Computed values

1. paraelectric SbSI (space group Pnma), -1.2% uniaxial strain along [010]: r2SCAN+rVV10 electron effective mass 0.36 m_e
2. LuGaO3 (space group P63/mmc), +0.75% shear strain between [0001] and [11-20]: DFT-PBE electron effective mass 0.31 m_e
3. ordered CdTe$_{0.5}$Se$_{0.5}$ (space group P$\bar{4}$m2), -1.2% biaxial strain in the (110) plane: DFT-r2SCAN electron effective mass 0.09 m_e
4. GaAl2N2P (space group P21), on the lattice of GaAl2N2As: WC electron effective mass 0.21 m_e
5. Mg$_{2}$C$_{2}$O$_{3}$Se$_{3}$ (space group C2): RPBE (remark: doubtful) electron effective mass 2.57 m_e
6. In6TeS5, sheet, -0.75% uniaxial strain along a shortest lattice vector: DFT-PBEsol electron effective mass 0.23 m_e
7. Sr$_{3}$Ti$_{2}$SnO$_{9}$ (space group P4/mmm), +2.4% uniaxial strain along [100]: DFT-PBE electron effective mass 0.66 m_e
8. titanium orthosilicate (space group P2/c), at 16 GPa: MS2 electron effective mass 2.34 m_e
9. ordered Ge$_{0.125}$Si$_{0.875}$ (space group R3m), -2.25% biaxial strain in the (0001) plane, other dimensions held: DFT-PBEsol (remark: doubtful: the gap is so narrow that the bands may be inverted) electron effective mass 0.26 m_e
10. ordered In$_{0.5}$Sc$_{0.25}$Al$_{0.25}$N (space group Cm): AM05 electron effective mass 0.20 m_e
11. Sn$_{3}$SiGe$_{5}$C$_{9}$ (space group P31m), +2% biaxial strain in the (0001) plane, other dimensions held: GLLB-SC electron effective mass 0.34 m_e
12. ordered Al$_{0.25}$Ga$_{0.75}$N (space group P$\bar{4}$3m): WC electron effective mass 0.20 m_e